CaLaCuGa [F-43m] by HSE → bulk modulus B 48 GPa
Zr$_{2}$VTa [R-3m] by GGA-PBEsol (remark: not the ground state) → bulk modulus B 124 GPa
Sc2GaAl3 [R-3m] by DFT-LDA → DOS near E$_{F}$ (about ±0.2 eV) 0.589 states/eV per atom
AgCuZnGeSe4 [I-4] by r2SCANh → calculated minimum vertical band gap 0.935 eV
LaFClI [R3m], +1.5% biaxial strain in the (0001) plane, other dimensions held by HSE06+D3 (remark: without LO-TO splitting) → highest optical phonon frequency at Γ 274 1/cm
NaSrAlH$_{6}$ [F-43m], +3% shear strain between [001] and [110] by r2SCAN+D4 → lowest zone-center optical phonon frequency (negative if imaginary) -53.33 1/cm, direction-averaged optical dielectric constant 3.591, isotropically averaged refractive index n(λ → ∞) 1.895
HfSe3 [P21/m], -1% biaxial strain in the (001) plane by HISS → calculated minimum vertical band gap 1.500 eV
Ca$_{6}$PtO$_{8}$ [Fm-3m] by DFT-LDA (remark: doubtful: it includes the strain energy of another functional's geometry) → formation energy from the elements -2.86 eV atom⁻¹